Calculated properties

Q: What does r2SCAN+SOC give for the (100) surface of Ti4MoIr3 (I4/mmm) (10.9 Å film)?
A: The mean density of states in a window of roughly ±0.2 eV centred on E_F is 0.567 states/eV per atom.

Q: What does HISS give for a (010)-oriented La2CuSi2 surface (C2/m) (6.3 Å thin film)?
A: The mean density of states in a window of roughly ±0.2 eV centred on E_F is 0.471 states/eV per atom.